DFT results

Formula, Symmetry, Case, Theory, Remark, Result
MnInF3, "C2/m, monoclinic", "(100) facet, 16.2-Å-thick slab", HSE06 hybrid DFT, not the ground state, mean distance to the closest neighbouring atom 2.094 angstrom; geometric slab thickness excluding atomic radii 14.67 angstrom; separation of the closest pair of atoms 1.981 angstrom
Al2Y4La, "R-3m, rhombohedral", "(10-11) facet, 13.5-Å-thick slab", DFT-LDA, -, E_vac − E_F 3.2 eV
MnP-type WP, Pnma, "Br substituting for P, 1 in 16", r2SCAN+D3(BJ), -, substitution energy 4.0 eV
NiTa, "P4/nmm, tetragonal", -, vdW-DF2, -, atomic volume 15 Å^3/atom